DFT results

[rev-vdW-DF2] bilayer of α-In2Se3-type In2S3 (fourfold side down) on α-In2Se3-type In2S3 (fourfold side up) midway between AcBbA BcCaB and AcBbA CaAbC stacking, site order bottom to top, uppercase = anion, symmetric double-gate doping, T_el = 300 K, fixed ions (remark: not checked against measurements): electronic free energy relative to AcBbA BcCaB stacking with 3×10¹³ holes per cm² = 19.72 meV per unit cell, electronic free energy relative to AcBbA BcCaB stacking with 1×10¹³ holes per cm² = 20.09 meV per unit cell, electronic free energy relative to AcBbA BcCaB stacking with 0.3×10¹³ holes per cm² = 20.14 meV per unit cell, electronic free energy relative to AcBbA BcCaB stacking with no carriers = 20.14 meV per unit cell, electronic free energy relative to AcBbA BcCaB stacking with 0.3×10¹³ electrons per cm² = 20.17 meV per unit cell, electronic free energy relative to AcBbA BcCaB stacking with 1×10¹³ electrons per cm² = 20.18 meV per unit cell